Calculated properties

MnCuGa (P-62m, hexagonal), (10-10) surface, thickness t = 20.1 Å / vdW-DF-cx / DOS near E$_F$ (about ±0.2 eV): 0.657 states/eV per atom / spin polarisation in the vicinity of the Fermi level: -40.36 % / highest spin magnetic moment among all atomic sites: 3.814 Bohr magnetons
BaSnBi$_2$ (Cmcm, orthorhombic) / MACE-MPA-0 (machine-learned potential) / enthalpy of formation: -0.43 eV per atom
Ni$_4$AgCu$_4$Sn$_3$ (Cm, monoclinic), gallium replacing tin (next to 2 Ag, 6 Cu and 4 Ni), 1 in every 9 substituted / DFT (r2SCAN) / lattice parameter along the a axis: 13.77 angstrom / b-axis length: 3.695 angstrom / c-axis length: 7.760 angstrom / ⟨d⟩ from the doped site to its 12 NNs: 2.649 angstrom / atomic volume change ΔΩ/Ω$_0$: -1.307 %
In$_2$GaNSb$_2$ (P3m1, trigonal), (11-20) surface, thickness t = 6.2 Å / r2SCAN+D3(BJ)+SOC (remark: doubtful: it includes the strain energy of another functional's geometry) / γ$_{surf}$: 0.45 J/m²
Pd$_2$Au$_2$Ag$_3$ (C2/m, monoclinic), (110) surface, thickness t = 11.0 Å / DFT (r2SCAN) / work function Φ: 4.74 eV
Ag$_4$Hg$_2$Sn$_2$S$_5$ClSe$_2$ (P1, triclinic), intermediate pair / PET-OMat-S (machine-learned potential) / pairwise interaction energy ΔE$_{int}$ (positive = repulsive): -0.010 eV
ordered BaIn$_{2.5}$Ga$_{1.5}$ (C222, orthorhombic), aluminum replacing indium (site 2 of 4), 1 in every 15 substituted / DFT (r2SCAN) / DOS near E$_F$ (about ±0.4 eV): 0.267 states/eV per atom
MgHf$_2$C (R-3m, rhombohedral) / hybrid DFT (HSE06) (remark: doubtful: it includes the strain energy of another functional's geometry) / enthalpy of formation: -0.56 eV per atom